Relaxed structures from a DFT study of the reaction Ge-Se + H2O → Ge-OH + H-Se of one molecule with one Ge-Se bond in amorphous GeSe

They can include metastable forms, forms that only their symmetry keeps from distorting, and reference structures, such as a clean host or a free molecule. Many lattices were held, and may come from another functional. Learned potentials proposed many of the starting structures, and made any amorphous part.

A cell of the film after the reaction (52 Ge, 2 H, 1 O and 52 Se atoms), relaxed in r2SCAN+rVV10:
107
Lattice="14.0916 0.0484 0.2731 0.0524 14.2498 0.4409 0.2779 0.4466 14.1601" pbc="T T T"
Se 13.54 0.565 0.445
Se 2.834 1.515 0.405
Se 6.019 2.243 0.406
Se 10.496 6.341 0.48
H 4.866 11.672 0.643
Ge 0.72 6.379 0.811
Ge 0.667 2.448 0.894
Ge 3.274 6.711 0.863
Se 8.817 13.561 0.977
Ge 8.042 3.394 1.282
Se 1.752 10.51 1.56
Se 11.352 3.368 1.776
Ge 8.797 1.113 2.044
Ge 4.491 1.487 2.418
Ge 3.225 8.783 2.387
Ge 8.572 11.614 2.48
Se 4.561 13.248 2.608
Se 3.575 5.136 2.84
Ge 5.935 6.32 2.847
Se 5.452 9.669 2.786
Ge 13.139 6.525 2.982
Se 12.609 8.843 3.057
Ge 10.952 1.447 3.175
Se 0.739 13.156 3.208
Se 0.507 2.66 3.258
Se 8.828 7.963 3.447
Se 7.381 4.251 3.545
Ge 11.467 4.83 3.626
Ge 6.592 12.775 3.738
Ge 13.268 0.653 3.785
Se 7.309 0.756 3.952
Se 10.389 12.44 4.016
Ge 9.239 5.747 4.212
Se 2.281 8.368 4.644
Se 0.193 5.875 4.8
Ge 5.741 9.237 5.108
Se 3.159 0.759 5.266
Ge 3.185 6.016 5.254
Se 5.715 6.725 5.323
Se 10.303 2.03 5.385
Ge 12.059 8.898 5.387
Ge 8.235 9.229 5.439
Ge 1.384 13.301 5.5
Ge 12.738 3.875 5.586
Ge 10.283 10.657 5.616
Se 13.8 10.433 6.095
Se 6.237 12.163 6.073
Ge 9.07 14.054 6.144
Ge 3.615 9.633 6.307
Se 13.499 14.477 6.573
Ge 9.013 5.798 6.653
Ge 1.717 2.245 6.891
Ge 13.054 7.168 7.004
Ge 2.574 11.786 7.091
Ge 4.433 13.459 7.177
Se 11.346 5.297 7.284
Se 8.782 8.033 7.426
Se 7.428 0.785 7.818
Se 3.746 3.571 7.804
Se 10.548 11.691 7.782
Ge 7.543 4.138 7.918
Se 3.991 8.356 8.244
Ge 12.826 10.937 8.199
Ge 1.973 6.866 8.348
Se 1.623 0.514 8.73
Se 11.14 0.702 8.719
Ge 1.001 11.249 8.977
Se 13.62 3.775 9.277
Se 12.4 8.904 9.422
Ge 5.179 14.457 9.369
Ge 9.503 3.983 9.531
Ge 0.727 8.788 9.487
Ge 8.92 0.578 9.611
Se 6.472 5.733 9.597
Se 5.548 12.009 9.745
Ge 11.573 2.744 9.854
Ge 2.965 3.837 9.998
Ge 1.028 2.266 10.208
Se 10.153 6.029 10.605
Se 2.608 6.055 10.629
Ge 8.663 9.73 10.568
Ge 8.071 7.219 10.822
Se 8.426 2.451 11.209
Se 9.152 12.848 11.316
Se 4.548 2.754 11.434
Ge 0.878 11.945 11.404
Ge 6.592 4.188 11.613
Ge 6.841 12.307 11.663
Ge 1.009 9.463 11.868
Se 12.98 13.22 12.117
Ge 13.642 1.192 12.227
Se 11.635 2.407 12.211
Se 3.329 9.265 12.393
Se 10.494 9.479 12.363
Se 7.004 10.067 12.421
Ge 12.008 7.404 12.532
Se 2.659 13.103 12.479
Se 5.98 14.097 12.925
Se 7.457 6.742 13.197
Ge 9.405 5.068 13.421
Se 0.672 4.776 13.628
Ge 4.272 4.027 13.725
Ge 3.303 11.207 13.751
H 7.206 14.12 13.787
Se 13.818 8.645 14.028
Ge 8.943 8.717 14.223
O 5.001 11.312 14.265

A cell of the film with the gas or its products, at a minimum along the reaction's path (52 Ge, 2 H, 1 O and 52 Se atoms), relaxed in r2SCAN+rVV10:
107
Lattice="14.1155 0.3093 -0.1191 0.3107 13.9028 0.3472 -0.1155 0.3459 13.9422" pbc="T T T"
Se 11.138 13.959 0.298
Ge 12.941 8.277 0.449
Ge 9.591 7.14 0.662
Ge 10.972 2.324 0.775
Se 4.277 5.12 0.832
Se 0.411 10.851 0.768
Se 6.63 0.806 0.89
Se 11.728 6.217 1.005
Ge 5.235 11.574 1.159
Se 0.913 7.219 1.455
Ge 13.258 2.456 1.703
Se 9.442 9.233 1.814
Se 7.714 6.159 1.919
Ge 3.843 9.654 1.927
Ge 1.664 13.607 1.886
Ge 7.22 3.666 1.965
Se 2.931 1.612 2.105
Ge 9.822 12.707 2.115
Ge 11.732 9.515 2.253
Se 0.364 4.098 2.423
Ge 1.432 9.37 2.366
Ge 9.439 2.699 2.625
Ge 6.596 12.883 2.76
Se 11.881 11.698 3.111
Se 4.818 7.846 3.157
Se 13.567 0.82 3.434
Se 9.633 0.549 3.616
Ge 5.478 2.774 3.662
Se 3.01 12.008 3.798
Se 10.649 4.3 3.925
Ge 4.54 14.03 3.897
Ge 2.104 2.935 4.087
Se 12.472 8.167 4.242
Se 3.951 4.523 4.345
Se 7.418 10.165 4.625
Ge 0.471 9.073 4.674
H 7.179 13.487 4.718
Ge 13.964 2.526 5.249
Ge 5.605 8.689 5.238
Se 7.234 3.24 5.299
Se 9.245 7.225 5.703
O 7.148 13.695 5.684
Se 3.752 1.024 5.791
Se 1.938 7.584 5.782
Ge 10.8 9.486 5.795
Se 14.144 11.356 5.773
Ge 11.462 3.082 5.892
H 6.22 13.851 5.971
Ge 2.318 11.701 6.063
Ge 8.346 0.994 6.196
Ge 6.837 6.893 6.5
Ge 4.01 9.993 6.738
Ge 7.652 10.824 6.88
Ge 6.085 4.512 7.046
Se 0.045 0.38 7.103
Se 12.296 5.169 7.119
Se 9.586 12.25 7.233
Se 5.529 11.74 7.474
Se 2.318 4.829 7.59
Ge 10.122 6.177 7.689
Ge 2.799 13.537 7.736
Se 9.983 2.544 7.839
Ge 0.776 6.774 7.906
Se 12.127 9.215 7.89
Ge 8.47 4.384 8.07
Se 6.729 0.717 8.218
Ge 8.281 9.309 8.717
Se 6.497 7.694 8.792
Ge 10.426 8.111 9.136
Ge 3.185 9.689 9.132
Ge 13.921 1.883 9.153
Ge 8.565 12.952 9.316
Se 1.004 10.87 9.432
Ge 12.314 3.953 9.519
Ge 5.65 2.871 9.672
Ge 2.077 4.14 9.807
Se 2.105 1.807 10.01
Ge 12.101 12.438 9.977
Se 2.321 7.683 10.168
Se 7.742 4.33 10.415
Se 8.108 10.929 10.504
Se 10.208 14.097 10.58
Se 4.459 11.058 10.653
Se 0.071 4.996 10.771
Se 4.076 4.698 11.067
Se 13.682 14.061 11.078
Se 5.669 0.952 11.228
Ge 0.655 9.175 11.231
Ge 2.308 12.493 11.152
Ge 10.999 7.021 11.318
Ge 12.438 9.03 11.896
Ge 8.682 2.884 12.158
Ge 5.521 9.332 12.199
Se 11.84 11.307 12.169
Se 8.888 7.813 12.339
Se 10.735 3.968 12.725
Ge 8.794 14.192 12.821
Ge 1.793 10.653 12.86
Ge 4.631 1.565 13.296
Ge 3.286 3.842 13.264
Se 6.842 3.956 13.461
Ge 6.176 6.438 13.646
Se 3.429 8.972 13.62
Se 0.122 1.817 13.697
Ge 0.731 4.266 13.653
Se 6.705 10.924 13.696
Se 3.559 13.378 13.865

A cell of the film with the gas or its products, at a minimum along the reaction's path (52 Ge, 2 H, 1 O and 52 Se atoms), relaxed in r2SCAN+rVV10:
107
Lattice="14.1155 0.3093 -0.1191 0.3107 13.9028 0.3472 -0.1155 0.3459 13.9422" pbc="T T T"
Ge 12.936 8.1 0.357
Ge 9.515 7.293 0.518
Se 10.723 13.673 0.624
Se 4.198 5.216 0.789
Se 0.504 10.773 0.775
Se 11.544 6.139 0.897
Se 6.653 0.602 0.951
Ge 10.831 2.018 0.981
Se 0.93 7.056 1.321
Ge 5.345 11.52 1.406
Se 7.387 6.603 1.554
Ge 13.194 2.154 1.715
Ge 7.222 4.183 1.845
Se 9.528 9.352 1.755
Ge 3.851 9.603 2.036
Ge 11.838 9.355 2.179
Ge 1.843 13.335 2.191
Se 2.874 1.601 2.338
Se 14.125 4.236 2.27
Ge 1.439 9.19 2.331
Ge 9.285 3.062 2.562
H 7.792 1.318 2.749
Ge 10.059 12.501 2.864
Se 12.292 11.493 2.984
Ge 6.71 12.823 3.121
Se 4.694 7.747 3.323
O 8.233 1.858 3.437
Se 13.768 0.682 3.531
Ge 4.792 0.791 3.628
Ge 5.547 3.25 3.56
Se 3.188 11.855 3.828
Se 10.51 4.394 4.031
Se 12.479 8.001 4.205
Se 3.712 4.629 4.277
Ge 2.34 2.67 4.545
Se 10.99 14.069 4.579
H 9.288 0.407 4.684
Ge 0.475 8.947 4.67
Se 7.421 10.034 4.652
Ge 13.968 2.652 5.074
Ge 5.543 8.669 5.331
Se 7.006 3.562 5.431
Ge 11.307 2.826 5.736
Ge 10.732 9.305 5.7
Se 9.065 7.109 5.77
Se 1.928 7.481 5.824
Se 14.151 11.204 5.833
Se 3.827 1.212 5.956
Ge 2.268 11.71 6.007
Ge 7.595 1.109 6.105
Ge 6.689 6.921 6.711
Ge 3.985 10.065 6.732
Ge 7.617 10.835 6.888
Se 0.042 0.511 7.049
Se 12.113 4.91 7.175
Se 9.392 12.421 7.196
Ge 5.814 4.622 7.282
Se 5.516 11.858 7.295
Se 9.466 2.251 7.44
Se 2.183 4.73 7.659
Ge 9.984 5.986 7.716
Ge 2.706 13.557 7.718
Se 12.014 9.068 7.805
Ge 0.706 6.738 7.919
Ge 8.259 4.259 8.118
Se 6.42 0.665 8.327
Ge 8.237 9.322 8.755
Se 6.395 7.799 8.969
Ge 10.332 7.985 9.095
Ge 3.207 9.707 9.119
Ge 13.841 1.814 9.184
Ge 8.448 13.004 9.336
Se 1.044 10.903 9.47
Ge 12.204 3.817 9.57
Ge 5.49 2.807 9.816
Ge 1.896 4.073 9.886
Ge 11.899 12.387 9.997
Se 1.988 1.746 10.134
Se 2.327 7.67 10.098
Se 7.694 4.117 10.492
Se 8.163 10.946 10.527
Se 13.953 5.242 10.637
Se 4.49 11.106 10.621
Se 10.065 14.109 10.664
Se 13.585 13.939 11.032
Se 3.866 4.664 11.196
Ge 0.677 9.143 11.224
Ge 2.316 12.457 11.209
Ge 10.955 6.959 11.287
Se 5.483 0.893 11.385
Ge 12.433 8.97 11.824
Se 8.858 7.898 12.195
Ge 5.615 9.459 12.224
Se 11.815 11.231 12.206
Ge 8.552 2.683 12.307
Se 10.638 3.653 12.898
Ge 1.853 10.579 12.871
Ge 8.484 14.022 12.971
Ge 5.924 6.36 13.235
Ge 3.106 3.808 13.419
Ge 4.517 1.496 13.506
Se 6.667 3.881 13.51
Se 3.545 8.985 13.622
Se 0.07 1.668 13.737
Ge 0.522 4.129 13.817
Se 6.782 10.959 13.827
Se 3.616 13.218 14.094

A cell of the film after the reaction (52 Ge, 2 H, 1 O and 52 Se atoms), relaxed in r2SCAN+rVV10:
107
Lattice="14.1155 0.3093 -0.1191 0.3107 13.9028 0.3472 -0.1155 0.3459 13.9422" pbc="T T T"
Ge 12.882 8.141 0.424
Ge 9.466 7.302 0.569
Se 10.703 13.715 0.688
Se 4.176 5.213 0.824
Se 0.431 10.806 0.849
Se 6.626 0.62 0.986
Ge 10.848 2.079 0.972
Se 11.501 6.166 0.959
Se 0.871 7.095 1.398
Ge 5.32 11.523 1.448
Se 7.351 6.595 1.615
Ge 13.196 2.195 1.73
Se 9.466 9.37 1.795
Ge 7.192 4.174 1.865
Ge 3.802 9.636 2.105
Ge 1.815 13.382 2.248
Se 14.138 4.273 2.277
Ge 11.77 9.377 2.258
Se 2.88 1.622 2.367
Ge 1.388 9.23 2.396
Ge 9.297 3.113 2.549
H 7.8 1.365 2.698
Ge 9.931 12.521 2.872
Se 12.165 11.521 3.098
Ge 6.714 12.818 3.146
O 8.369 1.779 3.384
Se 4.64 7.764 3.369
Se 13.745 0.739 3.561
Ge 5.563 3.223 3.595
Ge 4.787 0.77 3.658
Se 3.162 11.887 3.886
Se 10.532 4.393 4.057
Se 3.756 4.615 4.345
Se 12.431 8.02 4.269
Ge 2.362 2.665 4.583
Se 10.685 14.169 4.639
Ge 0.428 8.973 4.729
Se 7.364 10.035 4.706
Ge 13.985 2.718 5.084
H 11.772 13.31 5.16
Se 7.092 3.536 5.397
Ge 5.495 8.654 5.39
Ge 11.322 2.827 5.768
Se 9.031 7.103 5.813
Ge 10.678 9.309 5.759
Se 1.878 7.503 5.879
Se 14.119 11.233 5.897
Ge 7.755 1.006 6.045
Se 3.831 1.206 5.993
Ge 2.247 11.722 6.065
Ge 6.66 6.893 6.751
Ge 3.938 10.053 6.799
Ge 7.567 10.82 6.944
Se 0.04 0.553 7.062
Ge 5.834 4.546 7.23
Se 12.107 4.935 7.19
Se 9.343 12.412 7.259
Se 5.473 11.843 7.373
Se 9.513 2.226 7.471
Se 2.176 4.768 7.703
Ge 9.963 5.975 7.751
Ge 2.691 13.579 7.764
Se 11.969 9.078 7.862
Ge 0.661 6.743 7.974
Ge 8.261 4.217 8.122
Se 6.432 0.67 8.293
Ge 8.194 9.305 8.808
Se 6.362 7.768 9.008
Ge 10.295 7.973 9.145
Ge 13.823 1.841 9.197
Ge 3.143 9.716 9.184
Ge 8.389 12.997 9.403
Se 0.986 10.921 9.534
Ge 12.189 3.837 9.575
Ge 5.495 2.732 9.798
Ge 1.891 4.093 9.925
Ge 11.862 12.411 10.024
Se 1.968 1.764 10.157
Se 2.267 7.688 10.176
Se 7.674 4.076 10.488
Se 8.101 10.93 10.581
Se 13.934 5.25 10.666
Se 4.425 11.119 10.684
Se 10.018 14.11 10.709
Se 13.541 13.977 11.05
Se 3.864 4.672 11.215
Ge 10.922 6.969 11.348
Ge 0.619 9.166 11.293
Ge 2.258 12.481 11.269
Se 5.486 0.848 11.405
Ge 12.376 8.998 11.882
Se 8.807 7.881 12.243
Se 11.784 11.269 12.241
Ge 8.55 2.685 12.321
Ge 5.525 9.449 12.274
Se 10.657 3.65 12.859
Ge 1.782 10.612 12.942
Ge 8.468 14.033 13.024
Ge 5.896 6.38 13.28
Ge 3.103 3.818 13.423
Ge 4.509 1.496 13.513
Se 6.669 3.901 13.519
Se 3.468 9.009 13.692
Se 0.082 1.676 13.765
Ge 0.527 4.14 13.819
Se 6.732 10.931 13.864
Se 3.596 13.231 14.142

A cell of the film after the gas was taken out (52 Ge and 52 Se atoms), relaxed in r2SCAN+rVV10:
104
Lattice="14.1155 0.3093 -0.1191 0.3107 13.9028 0.3472 -0.1155 0.3459 13.9422" pbc="T T T"
Ge 12.979 8.319 0.418
Se 11.084 13.871 0.383
Ge 9.604 7.176 0.614
Ge 11.004 2.262 0.756
Se 4.325 5.163 0.828
Se 0.494 10.88 0.793
Se 11.751 6.25 0.913
Se 6.742 0.801 1.032
Se 0.958 7.235 1.4
Ge 5.447 11.619 1.415
Ge 13.297 2.349 1.68
Se 7.71 6.169 1.801
Se 9.484 9.245 1.817
Ge 7.189 3.611 1.863
Ge 3.953 9.672 1.984
Ge 1.806 13.509 2.023
Se 3.019 1.575 2.232
Ge 11.771 9.522 2.259
Ge 9.817 12.752 2.325
Se 0.363 4.027 2.364
Ge 1.514 9.364 2.366
Ge 9.455 2.76 2.55
Ge 6.824 12.967 3.13
Se 4.806 7.781 3.192
Se 11.898 11.68 3.207
Se 13.613 0.77 3.464
Ge 5.446 2.912 3.615
Se 9.779 0.712 3.724
Ge 4.424 0.256 3.802
Se 10.677 4.38 3.803
Se 3.178 12.051 3.889
Ge 2.12 2.88 4.161
Se 12.512 8.139 4.221
Se 3.851 4.577 4.327
Se 7.44 10.058 4.594
Ge 0.511 9.064 4.667
Se 7.222 3.574 5.13
Ge 13.947 2.523 5.221
Ge 5.589 8.65 5.257
Ge 11.378 2.961 5.65
Se 9.132 7.114 5.735
Ge 7.723 1.062 5.832
Se 1.968 7.584 5.799
Ge 10.756 9.366 5.753
Se 14.16 11.342 5.774
Se 3.691 1.189 5.943
Ge 2.315 11.732 6.083
Ge 6.754 6.893 6.623
Ge 4.025 10.034 6.711
Ge 7.665 10.85 6.816
Ge 5.962 4.504 7.03
Se 0.005 0.397 7.105
Se 12.185 4.979 7.061
Se 9.433 12.477 7.062
Se 9.562 2.232 7.276
Se 5.556 11.85 7.256
Se 2.322 4.848 7.634
Ge 10.048 6.001 7.68
Se 12.067 9.092 7.844
Ge 2.757 13.572 7.786
Ge 0.777 6.785 7.902
Ge 8.359 4.22 7.977
Se 6.475 0.683 8.194
Ge 8.295 9.339 8.687
Se 6.44 7.815 8.862
Ge 10.374 7.992 9.108
Ge 3.246 9.74 9.124
Ge 13.896 1.862 9.168
Ge 8.493 13.061 9.228
Ge 12.284 3.883 9.485
Se 1.094 10.97 9.481
Ge 5.579 2.685 9.699
Ge 2.008 4.154 9.847
Se 2.062 1.821 10.049
Ge 12 12.469 9.973
Se 2.331 7.739 10.145
Se 7.745 4.083 10.324
Se 8.226 10.998 10.43
Se 10.121 14.196 10.539
Se 14.025 5.296 10.559
Se 4.548 11.131 10.615
Se 3.967 4.725 11.147
Se 13.635 14.031 11.061
Ge 0.699 9.242 11.25
Ge 2.423 12.527 11.197
Ge 11.031 7.042 11.333
Se 5.659 0.846 11.354
Ge 12.454 9.097 11.865
Ge 8.7 2.786 12.17
Se 11.818 11.358 12.189
Se 8.913 7.868 12.292
Ge 5.657 9.481 12.252
Se 10.753 3.89 12.696
Ge 8.752 14.123 12.836
Ge 1.878 10.687 12.89
Ge 3.297 3.834 13.344
Ge 4.696 1.552 13.447
Se 6.836 3.933 13.374
Ge 6.191 6.431 13.545
Se 3.557 9.054 13.64
Se 0.213 1.703 13.732
Ge 0.744 4.165 13.711
Se 6.829 11.031 13.794
Se 3.704 13.32 14.079

A cell of the film with the gas or its products, at a minimum along the reaction's path (52 Ge, 2 H, 1 O and 52 Se atoms), relaxed in r2SCAN+rVV10:
107
Lattice="14.0335 0.3894 -0.0384 0.3853 14.0946 -0.0545 -0.0326 -0.0548 14.224" pbc="T T T"
Ge 6.983 4.596 -0.005
Se 0.391 7.627 0.051
Se 12.157 5.143 0.186
Ge 0.408 5.306 0.379
Ge 4.194 8.041 0.964
Se 8.854 5.89 1.118
Ge 4.314 11.954 1.131
Se 8.362 11.972 1.11
Ge 3.018 2.192 1.241
Se 6.61 8.352 1.427
Ge 10.467 11.089 1.861
Ge 6.435 10.739 2.015
Se 4.927 0.804 2.127
Se 12.989 1.763 2.219
Se 0.318 10.436 2.241
Se 8.333 2.002 2.27
Ge 0.609 8.113 2.424
Ge 9.424 4.096 2.514
Se 1.289 4.67 2.488
Se 4.916 4.672 2.46
Se 10.443 8.95 2.917
Ge 2.969 7.834 3.037
Ge 1.313 1.334 3.1
Ge 11.763 3.543 3.247
Se 11.374 12.785 3.227
Se 2.034 13.105 3.382
Ge 6.061 2.75 3.624
Ge 7.746 7.96 3.748
Se 3.574 10.021 3.748
Ge 13.39 5.301 3.893
Ge 13.025 11.274 4.175
Ge 3.871 5.906 4.277
Se 7.233 10.486 4.343
Ge 13.36 7.733 4.393
Se 8.371 4.838 4.572
Ge 11.565 9.378 5.125
Se 11.243 2.239 5.159
Ge 0.745 12.392 5.297
Se 5.697 7.153 5.372
Ge 1.119 1.694 5.534
Ge 5.146 9.581 5.509
Se 6.663 0.235 5.564
O 5.026 3.726 5.655
Se 0.3 4.024 5.99
H 4.479 3.029 6.096
Ge 9.381 3.328 6.103
Se 1.095 7.576 6.052
H 5.723 3.979 6.295
Ge 2.37 5.519 6.371
Se 3.232 1.281 6.492
Ge 9.651 11.438 6.543
Se 2.32 11.166 6.605
Se 13.725 0.54 6.685
Ge 8.063 1.394 7.031
Ge 5.792 12.748 6.995
Se 10.382 13.976 6.99
Se 8.854 8.085 7.101
Se 10.45 4.595 7.844
Se 6.566 5.072 8.03
Ge 4.49 9.042 8.014
Se 13.276 10.828 8.185
Se 7.756 11.608 8.234
Ge 8.673 6.053 8.33
Ge 7.07 9.256 8.367
Ge 11 11.176 8.696
Ge 2.534 12.353 8.68
Ge 3.598 6.061 8.842
Ge 2.773 0.819 8.93
Se 5.6 14.098 9.172
Ge 7.075 1.587 9.337
Se 0.449 3.45 9.277
Ge 10.756 13.561 9.342
Se 4.181 10.825 9.661
Se 3.85 3.752 9.755
Ge 0.406 11.791 9.875
Ge 6.199 3.853 10.143
Se 1.514 6.866 10.167
Ge 12.983 14.123 10.185
Ge 8.297 8.927 10.537
Se 5.342 7.365 10.616
Se 10.59 9.745 10.592
Se 8.639 0.445 10.743
Ge 13.562 2.222 10.664
Se 8.852 6.487 10.719
Ge 0.275 5.046 11.063
Se 11.453 3.298 11.326
Ge 6.659 5.719 11.854
Ge 11.882 5.72 11.929
Ge 3.261 8.041 11.927
Se 0.618 10.699 11.966
Ge 3.428 0.111 12.085
Se 12.117 13.973 12.429
Ge 9.495 11.381 12.551
Se 4.755 2.154 12.714
Se 7.747 9.574 12.687
Se 8.478 3.159 12.882
Se 1.653 3.974 12.943
Ge 0.237 1.908 13.078
Se 5.543 12.695 13.191
Se 3.925 6.259 13.608
Ge 13.462 12.299 13.746
Ge 11.842 2.46 13.825
Se 1.717 0.238 14.036
Se 3.563 9.943 14.015
Se 11.467 10.497 13.986
Ge 6.053 0.708 14.142
Ge 8.63 1.072 14.122

A cell of the film with the gas or its products, at a minimum along the reaction's path (52 Ge, 2 H, 1 O and 52 Se atoms), relaxed in r2SCAN+rVV10:
107
Lattice="14.0335 0.3894 -0.0384 0.3853 14.0946 -0.0545 -0.0326 -0.0548 14.224" pbc="T T T"
Se 12.065 5.19 0.111
Se 0.445 7.609 0.116
Ge 0.324 5.29 0.378
Se 8.376 11.936 1.044
Se 8.789 5.799 1.096
Ge 4.228 7.871 1.122
Ge 3.113 2.19 1.208
Ge 4.238 11.856 1.155
Se 6.668 8.33 1.519
Ge 10.504 11.098 1.803
Ge 6.435 10.728 1.996
Se 4.898 0.627 2.155
Se 13.012 1.726 2.168
Se 4.672 4.345 2.215
Se 8.19 1.93 2.309
Se 0.433 10.387 2.282
Ge 9.354 4.007 2.49
Se 1.115 4.566 2.492
Ge 0.749 8.055 2.488
Se 10.491 8.963 2.859
Ge 1.34 1.352 3.114
Ge 11.69 3.433 3.18
Se 11.423 12.781 3.169
Ge 3.07 7.544 3.282
Se 2.132 13.128 3.487
Ge 5.923 2.59 3.578
Ge 7.909 8.136 3.813
Se 3.63 9.861 3.805
Ge 13.207 5.274 3.875
Ge 13.057 11.268 4.148
Ge 3.535 5.097 4.29
Ge 13.327 7.721 4.348
Se 7.314 10.645 4.306
Se 8.378 4.794 4.543
Se 11.193 2.123 5.088
Ge 11.574 9.387 5.094
Se 5.676 7.354 5.186
O 4.963 4.452 5.269
Ge 0.762 12.376 5.312
Se 6.665 0.195 5.608
Ge 1.093 1.719 5.557
Ge 5.26 9.763 5.573
Se 13.964 4.32 5.987
Se 1.063 7.457 6.021
Ge 9.383 3.274 6.068
H 4.628 4.022 6.077
Ge 2.014 5.273 6.438
H 6.548 7.099 6.353
Se 3.242 1.717 6.524
Se 2.259 11.056 6.622
Ge 9.669 11.416 6.585
Se 13.804 0.507 6.761
Ge 8.086 1.366 7.04
Se 10.414 13.943 7.023
Ge 5.815 12.728 7.064
Se 8.903 8.045 7.158
Se 10.481 4.549 7.792
Se 6.617 4.903 7.87
Ge 4.543 9.083 8.045
Se 13.306 10.814 8.213
Ge 8.671 5.961 8.31
Se 7.787 11.601 8.299
Ge 7.121 9.245 8.428
Ge 2.551 12.386 8.604
Ge 11.032 11.13 8.725
Ge 3.574 5.97 8.819
Ge 2.804 0.901 8.878
Se 5.609 14.124 9.189
Ge 7.109 1.559 9.339
Se 0.489 3.397 9.296
Ge 10.759 13.513 9.379
Se 4.221 10.877 9.638
Se 3.868 3.714 9.855
Ge 0.451 11.814 9.879
Ge 6.233 3.834 10.049
Se 1.555 6.829 10.182
Ge 12.976 14.098 10.222
Se 5.348 7.298 10.528
Ge 8.355 8.852 10.572
Se 10.647 9.66 10.597
Ge 13.522 2.209 10.681
Se 8.861 6.396 10.7
Se 8.643 0.412 10.769
Ge 0.316 5.009 11.071
Se 11.408 3.293 11.287
Ge 6.666 5.653 11.777
Ge 11.897 5.717 11.839
Ge 3.331 8.045 11.935
Se 0.694 10.717 11.966
Ge 3.296 0.05 12.109
Ge 9.531 11.307 12.535
Se 12.125 13.95 12.473
Se 7.817 9.465 12.731
Se 4.654 2.078 12.842
Se 8.399 3.039 12.896
Se 1.632 3.937 13.005
Ge 0.183 1.881 13.096
Se 5.41 12.583 13.175
Se 3.985 6.25 13.582
Ge 11.782 2.48 13.803
Ge 13.536 12.299 13.76
Se 1.572 0.135 14.004
Se 11.522 10.478 13.955
Ge 5.98 0.551 14.152
Ge 8.54 0.967 14.168
Ge 6.886 4.484 14.159
Se 3.533 9.765 14.166

A cell of the film after the reaction (52 Ge, 2 H, 1 O and 52 Se atoms), relaxed in r2SCAN+rVV10:
107
Lattice="14.0335 0.3894 -0.0384 0.3853 14.0946 -0.0545 -0.0326 -0.0548 14.224" pbc="T T T"
Se 3.552 9.821 -0.045
Se 12.071 5.179 0.124
Se 0.438 7.608 0.132
Ge 0.329 5.287 0.386
Se 8.79 5.804 1.082
Ge 4.217 7.867 1.132
Se 8.384 11.935 1.051
Ge 3.112 2.181 1.2
Ge 4.243 11.856 1.16
Se 6.661 8.326 1.499
Ge 10.509 11.085 1.81
Ge 6.437 10.724 1.986
Se 4.902 0.631 2.156
Se 13.006 1.724 2.17
Se 4.684 4.357 2.221
Se 8.203 1.936 2.304
Se 0.422 10.376 2.29
Ge 9.357 4.018 2.483
Se 1.126 4.562 2.497
Ge 0.749 8.048 2.506
Se 10.501 8.946 2.86
Ge 1.338 1.345 3.111
Ge 11.691 3.442 3.177
Se 11.422 12.768 3.179
Ge 3.072 7.543 3.301
Se 2.112 13.118 3.473
Ge 5.933 2.6 3.577
Ge 7.894 8.12 3.784
Se 3.627 9.863 3.806
Ge 13.216 5.27 3.876
Ge 13.052 11.252 4.16
Ge 3.551 5.083 4.302
Se 7.315 10.633 4.294
Ge 13.328 7.711 4.363
Se 8.376 4.805 4.535
Se 11.185 2.133 5.082
Ge 11.567 9.372 5.103
Se 5.686 7.339 5.193
O 4.966 4.41 5.282
Ge 0.756 12.366 5.312
Se 6.658 0.193 5.597
Ge 1.082 1.706 5.553
Ge 5.264 9.753 5.565
Se 13.966 4.309 5.987
Se 1.069 7.444 6.032
Ge 9.373 3.282 6.06
H 4.623 3.964 6.078
H 6.638 7.153 6.313
Ge 2.021 5.258 6.447
Se 3.232 1.693 6.522
Se 2.268 11.063 6.621
Ge 9.668 11.428 6.569
Se 13.789 0.498 6.754
Ge 8.072 1.374 7.029
Se 10.404 13.958 7.011
Ge 5.811 12.725 7.057
Se 8.906 8.044 7.162
Se 10.469 4.544 7.795
Se 6.606 4.917 7.87
Ge 4.542 9.084 8.041
Se 13.306 10.817 8.207
Ge 8.665 5.962 8.314
Se 7.787 11.603 8.287
Ge 7.121 9.247 8.426
Ge 2.547 12.388 8.607
Ge 11.03 11.143 8.711
Ge 3.565 5.977 8.836
Ge 2.797 0.898 8.88
Se 5.605 14.127 9.181
Ge 7.102 1.566 9.33
Se 0.486 3.41 9.3
Ge 10.759 13.526 9.364
Se 4.225 10.883 9.633
Se 3.865 3.718 9.86
Ge 0.447 11.814 9.876
Ge 6.23 3.843 10.045
Se 1.544 6.838 10.198
Ge 12.977 14.104 10.212
Se 5.343 7.304 10.534
Ge 8.361 8.867 10.567
Se 10.644 9.686 10.593
Ge 13.526 2.214 10.679
Se 8.863 6.408 10.699
Se 8.642 0.42 10.756
Ge 0.306 5.017 11.079
Se 11.411 3.295 11.292
Ge 6.67 5.659 11.775
Ge 11.891 5.719 11.857
Ge 3.33 8.052 11.95
Se 0.692 10.725 11.967
Ge 3.31 0.052 12.11
Se 12.124 13.952 12.463
Ge 9.509 11.323 12.557
Se 7.817 9.46 12.732
Se 4.661 2.081 12.852
Se 8.403 3.042 12.89
Se 1.632 3.94 13.005
Ge 0.188 1.883 13.095
Se 5.419 12.584 13.179
Se 3.98 6.251 13.586
Ge 11.788 2.472 13.805
Ge 13.524 12.301 13.757
Se 1.59 0.145 14.011
Se 11.514 10.481 13.952
Ge 5.992 0.553 14.159
Ge 8.555 0.975 14.166
Ge 6.886 4.482 14.156
